Simulation summary

HISS gives C on the Al site (CAl) in AlN (aluminum nitride) (net magnetization 0 μB (q = +1), 1 μB (q = 0)) (remark: from an extrapolated curve; such values missed their lab check) a relaxation energy (charge 0, from the geometry of charge +1) of 3.09 eV.

DFT (PBEsol) predicts that magnesium and hafnium co-doped GaN, hexagonal BN-like polymorph with planarity enforced, 16.7% and 16.7% of cation sites respectively (film constrained in plane to the (0001) net of the wurtzite phase, equibiaxial strain +2%, alloy modeled by one Ga$_{32}$Mg$_{8}$Hf$_{8}$N$_{48}$ SQS) (remark: not checked against measurements) has an energy relative to the wurtzite film of 230.1 meV per formula unit.

DFT (r2SCAN) predicts that an O vacancy near the Al$_{2}$O$_{3}$/Ga-terminated GaAs(001) interface (0.1 Å into the amorphous Al2O3 from interface 1, the upper cation-terminated (001) face of GaAs against Al2O3) (remark: one site in one model; one charge is only metastable; the glass itself may hold the carrier; includes a wider rearrangement of the stack; the same calculation in HSE06 missed its lab check) has a transition level above valence band of GaAs (0/-1) of 1.64 eV and a transition level above valence band of GaAs (0/-2) of 1.42 eV.

DFT (r2SCAN) gives an O atom (of a hydroxyl; neighbours Ga at 1.91 Å (which has 4 O), Ga at 1.95 Å (5 O); H at 0.992 Å; 0.99 Å from the defect) at interstitial H (charge +1; as a hydroxyl; nearest metals Ga at 2.3 Å, Ga at 2.5 Å, Ga at 2.6 Å, Ga at 2.7 Å and Ga at 2.9 Å) in amorphous indium gallium oxide with an atomic In:Ga ratio of 1:5 (remark: such values missed their lab check; a learned potential made the glass) a quadrupole coupling C_Q of ¹⁷O of 6.34 MHz and a field-gradient asymmetry η of 0.70.